Computed values

At the GGA-PBEsol level, Hf$_3$B$_2$ in P4/mbm shows a density of electronic states g(E) within roughly 0.2 eV on either side of the Fermi level of 0.920 states/eV per atom, a shear modulus (VRH average) of 99.96 GPa, a Hill Young's modulus E$_H$ of 251.2 GPa, an elastic constant C$_{11}$ of 301.4 GPa, an elastic constant C$_{12}$ of 102.9 GPa and an elastic constant C$_{13}$ of 120.1 GPa.
According to v2-sregTM, V$_2$MoNi in P4/mmm (under an applied pressure of 3 GPa) has a density of electronic states g(E) within roughly 0.2 eV on either side of the Fermi level of 1.260 states/eV per atom.
At the HSE03+SOC level, Hf$_3$TaSiGe in Aem2 shows a density of electronic states g(E) within roughly 0.4 eV on either side of the Fermi level of 0.357 states/eV per atom.
At the GGA-PBEsol level, Cd$_4$Hg$_3$S$_2$Se$_5$ in R3m shows a formation energy from the elements of -0.29 eV/atom.
According to SevenNet-l3i5 (machine-learned potential), CaBiF$_6$ in R$\bar{3}$ (remark: doubtful) has a cell volume per atom of 22.0 Å3/atom.
According to optB88-vdW, CS2 in Pbcn (at 2 GPa) has a reciprocal of the direction-averaged inverse hole effective mass of 0.810 m_e.
According to HSE, sodium manganese dioxide in P$\bar{1}$ has a total magnetic moment per atom of 0.00 Bohr magnetons per atom.
According to rSCAN, Pb$_2$LiCuS$_2$F$_2$ in P$\bar{4}$m2 (under biaxial strain of -3.6% in the (001) plane) has a calculated min. direct gap of 1.795 eV.